Simulation summary

HSE06 gives substitutional Os on the Hf site in monoclinic HfO₂ in P2₁/c, no. 14 (total magnetization (μB): 2 for q = +2, 3 for q = +1) (remark: a lower electronic state was found; such values missed their lab check) a FWHM at 0 K of the luminescence from electron capture by a centre of charge +2 of 0.57 eV.
HSE06 gives the vacancy-Mg pair (v_C–Mg_Si) in 4H-SiC (hexagonal (h) C site and quasicubic (k) Si site, spin moment 1 μB (q = -1) and 0 μB (q = -2), metastable at q = -1) (remark: such values missed their lab check) a free-to-bound emission linewidth at 0 K (hole capture in charge state -2) of 0.40 eV.
r2SCAN predicts that a silicon–nitrogen divacancy (v_Si–v_N) in beta-Si₃N₄ in P6₃/m, no. 176 (N site with Si coordination number 3 and average bond distance 1.73 Å, supercell moment 0 μB for charge -1, 1 μB for charge -2, metastable atomic arrangement for charge -1) (remark: a lower electronic state was found; one charge is never the lowest (negative U); such values missed their lab check) has a FWHM at 0 K of the luminescence from electron capture by a centre of charge -1 of 0.42 eV.